* zircon-type yttrium orthovanadate: r2SCAN meta-GGA net spin moment 0.0 Bohr magnetons per atom
* Hf2TiSiO8 (I-4m2, No. 119): r²SCAN+rVV10 net spin moment 0.0 Bohr magnetons per atom
* Ba2Y3Si2O8F5 (Pba2, No. 32): r2SCAN meta-GGA net spin moment 0.0 Bohr magnetons per atom
* Mg9AgSi5 (I-4, No. 82): r2SCAN meta-GGA net spin moment 0.0 Bohr magnetons per atom
* Mg2Ir3Si (P63/mmc): r2SCAN meta-GGA net spin moment 0.0 Bohr magnetons per atom
* PbThSe (Cmcm, No. 63): r2SCAN meta-GGA net spin moment 0.0 Bohr magnetons per atom
* La2MgO4 (Cmce, No. 64): r2SCAN meta-GGA net spin moment 0.0 Bohr magnetons per atom
* SrIn2As2 (P63/mmc, No. 194): r2SCAN meta-GGA net spin moment 0.0 Bohr magnetons per atom